Calculated properties

| Compound | Space group | Case | Method | Remark | Result | measured |
|---|---|---|---|---|---|---|
| nickel rhodium aluminum silicide Ni<sub>2</sub>Rh<sub>2</sub>Al<sub>5</sub>Si<sub>3</sub> | Fmm2 | - | GGA-PBEsol | - | density of states within about 0.4 eV of the Fermi level 0.402 states/eV per atom | - |
| TiNb3CN3 | P3m1 | +0.8% biaxial strain in the (0001) plane | PET-OMAD-S (machine-learned potential) | - | energy relative to the unstrained cell 1.026 meV/atom; mean in-plane stress, positive in tension 2.054 GPa | - |
| GeCl<sub>2</sub>Br<sub>2</sub> | C2/c | - | HSE06+D3 | - | calculated band gap 4.73 eV | - |
| C<sub>2</sub>N<sub>4</sub>O<sub>4</sub>Te<sub>3</sub> | C2/c | at 3 gigapascals | LDA | - | calculated smallest direct gap 0.476 eV | - |
| ordered CdSe<sub>0.8</sub>Te<sub>0.2</sub> | R3m | +0.5% (11-20) biaxial strain | GGA-PBEsol | - | energy relative to the unstrained cell 0.226 meV/atom; mean in-plane stress, positive in tension 0.365 GPa | - |
| BeZn<sub>4</sub>Se<sub>3</sub>Te<sub>2</sub> | Imm2 | - | SevenNet-l3i5 (machine-learned potential) | - | volume 24.6 Å³/atom | - |
| zirconium iron boride ZrFe<sub>2</sub>B<sub>4</sub> | Immm | lattice parameters set to TaFe<sub>2</sub>B<sub>4</sub> values | PBEsol+DMFT | - | calculated band gap 0.00 eV | - |
| BeZn6Se7 | R3m | - | HSE | - | energy of formation -0.86 eV/atom | - |
| ordered Ga<sub>1.5</sub>Al<sub>0.5</sub>NAs | Pm | +2% (001) biaxial strain | GGA-PBEsol | - | density of states within about 0.2 eV of the Fermi level 0.037 states/eV per atom; energy relative to the unstrained cell 7.174 meV/atom; mean in-plane stress, positive in tension 3.584 GPa | - |
| intermetallic Fe<sub>3</sub>Co<sub>4</sub>Mn<sub>3</sub> | P3m1 | - | MACE-MPA-0 (machine-learned potential) | - | bulk modulus 147 GPa | - |
| CH<sub>8</sub>N<sub>4</sub>O<sub>4</sub>Te | P-1 | +2% (100) biaxial strain | rVV10 | doubtful | hole mass (harmonic mean over directions) 3.062 m_e | - |
| intermetallic TaRhCoPt | Pmmm | - | GGA-PBEsol | - | lattice constant a 3.736 Å; lattice constant b 3.822 Å; lattice constant c 3.863 Å; density 16.19 g/cm³; mean distance to the nearest neighbour 2.673 Å; shortest distance from Ta to its first shell of neighbours 2.673 Å | - |
| intermetallic Ta<sub>2</sub>CoAl<sub>3</sub> | R-3m | - | SevenNet-l3i5 (machine-learned potential) | - | lowest optical phonon at the zone centre (negative if imaginary) 70.20 cm⁻¹ | - |
| K2NiF4-type dicalcium germanate | - | +0.75% (001) biaxial strain | HSE | - | lattice constant a 3.762 Å; lattice constant c 11.66 Å; density 4.363 g/cm³; mean distance to the nearest neighbour 1.987 Å; shortest distance from Ge to its first shell of neighbours 1.876 Å; longest distance from Ge to its first shell of neighbours 1.881 Å | unstrained Ca2GeO4 (K2NiF4 type, I4/mmm): a = 3.7, c = 11.88 Å (298 K, X-ray powder diffraction), density = 4.42 g/cm³ (298 K, X-ray density, X-ray powder diffraction) |
| chalcopyrite magnesium silicon nitride | - | -1.2% (001) biaxial strain | GGA-PBEsol | - | lowest optical phonon at the zone centre (negative if imaginary) 304.1 cm⁻¹; mean electronic relative permittivity 4.467; long-wavelength refractive index (mean over directions) 2.114; birefringence (extraordinary less ordinary index) 0.072 | - |
| H4MnNBr3 | P63 | - | r²SCAN | not the ground state | energy of formation -0.87 eV/atom | - |
| Mo2NbTe6 | C2/m | on the lattice of Mo2VTe6 | rev-vdW-DF2 | - | net moment 0.02 μB/atom | - |
| AgIn<sub>3</sub>P<sub>2</sub>Te<sub>2</sub> | P-4m2 | - | SevenNet-l3i5 (machine-learned potential) | - | energy of formation -0.25 eV/atom | - |
| HfTiNbSn | P4mm | - | PET-OMAD-S (machine-learned potential) | - | volume 19.0 Å³/atom | - |
| NaBaTiBiO6 | F-43m | +0.5% biaxial strain parallel to (001) | r²SCAN | doubtful | hole mass (harmonic mean over directions) 1.341 m_e | - |
| gold copper lead telluride Au<sub>2</sub>CuPbTe<sub>4</sub> | I-42m | - | OFR2 | - | density of states within about 0.2 eV of the Fermi level 0.528 states/eV per atom | - |
| Ti2Au2C | R-3m | - | MACE-MPA-0 (machine-learned potential) | - | volume 15.0 Å³/atom | - |
| barium lanthanum oxide Ba<sub>3</sub>La<sub>4</sub>O<sub>9</sub> | R3 | - | HSE | - | calculated band gap 4.46 eV | - |
| hafnium titanium chromium nitride HfTi<sub>2</sub>Cr<sub>2</sub>N<sub>5</sub> | R3m | - | HSE | - | volume 9.7 Å³/atom | - |